monoclinic HfO$_{2}$($\bar{1}$11) ALD starting surface with 2.3 terminal hydroxyls and 2.3 bridging hydroxyls (OH) per nm², reaction O-H* + HfCp(NMe2)3 → O-Hf(C5H5)(NMe2)2* + HNMe2 (first ligand exchange), in-plane supercell area 1.31 nm²; ωB97M-V//r2SCAN+rVV10 (remark: not checked against measurements; other bonds change too); energy change on going from the separated reactants to the separated products -2.97 eV; energy of reaction from isolated reactants to adsorbed products, before any product desorbs -2.61 eV
gas-phase negative ion formation via e⁻ + AsCl$_{3}$ → AsCl$_{2}$ + Cl⁻; B2GP-PLYP-D3(BJ)//ωB97X-D3(BJ) (remark: not checked against measurements); thermochemical threshold at 0 K -0.41 eV
otherwise H-saturated Si(110), reaction Si2H5* → SiH* + SiH4(g) (elimination from an adsorbed fragment; the group's SiH3 leaves with one of its own H atoms) at two bonded surface atoms (Si-Si2H5 and Si-H), in-plane supercell area 1.25 nm²; RPBE//r2SCAN+rVV10 (remark: not checked against measurements); E$_{rxn}$ to fully separated products 1.69 eV
amorphous InGaZnO4 of low density (5.24 g/cm³), H atom (neighbours Zn at 1.75 Å (which has 2 O), In at 1.81 Å (4 O); nearest O at 2.74 and 2.81 Å) at an O vacancy holding one H (charge -1; as H on metal; the missing O was bonded to 1 In and 2 Zn; nearest metals Zn at 1.9 Å, In at 2.4 Å, Zn at 2.8 Å, Ga at 3.2 Å and Ga at 3.4 Å); r²SCAN (remark: such values missed their lab check, which had only other elements; a learned potential made the glass; metals trap two of the electrons, and in HSE06 such forms are almost never as stable as charge +1; the sign means little, as η is near 1); ²H QCC (C_Q) 0.040 MHz; electric field gradient asymmetry parameter 0.95